1. In4NPAs2 (P3m1): DFT-PBEsol energy of formation 0.00 eV/atom